Simulation summary

According to PBE, Ru3Rh (space group Pm-3m) has a transverse sound velocity v_t of the polycrystalline aggregate of 4.046 km s⁻¹ and an elastic Debye temperature θ_D of 553.5 K. According to PBEsol, YScGeSiO7 (space group P1) has a bulk modulus of 136 GPa. According to PBE, ordered Mg0.5Zn0.5Se (space group P3m1) has a directional harmonic mean hole mass ⟨1/m_h*⟩⁻¹ of 0.345 m0, a G_VRH of 19.50 GPa, a modulus of elasticity (Hill average) of 51.72 GPa, an elastic tensor component C11 of 77.26 GPa and an elastic tensor component C12 of 38.30 GPa. At the PBE level, the (001) face of B20 PtAl (space group P213) (film 7.4 angstroms in thickness) shows an average DOS within approximately ±0.2 eV of the Fermi level of 0.351 states/eV per atom. According to revPBE, AlBN2 (space group P-4m2) has an average volume per atom of 8.2 A^3/atom. According to PBE, ScAlInN3 (space group Cc) has a directional harmonic mean hole mass ⟨1/m_h*⟩⁻¹ of 1.067 m0 and an E_mix (ref. ScIn2N3 and ScAl2N3, both Cc) of 25.03 meV/atom. According to r²SCAN, a neutral C vacancy in 2H-SiC (space group P63mc) (under -0.75% of biaxial strain in the (0001) plane, 48-atom cell, Si-rich) has a formation energy of 4.76 eV. According to r²SCAN, HfSnSe2Te2 (space group Pm) has an average DOS within approximately ±0.2 eV of the Fermi level of 0.238 states/eV per atom.